Computed values

We ran HSE06 hybrid DFT on a (100)-oriented film of Mg6AuGa (about 7 Å thick ({110} on the underlying tetragonal axes)) and found that its calculated band gap is 0.0 eV.
We ran GGA-PBEsol on the (001) surface of TaNbGe (Pnma) (8.4 Å film) and found that its calculated band gap is 0.0 eV.
We ran HSEsol on the (110) surface of ZrTi2Nb2N5 (I4mm) (6.5 Å film) and found that its calculated band gap is 0.0 eV.
We ran HSE06 hybrid DFT on the (10-10) surface of Na3Sr3Sb2Bi (P-62m) (14.2 Å film) and found that its calculated band gap is 0.8 eV.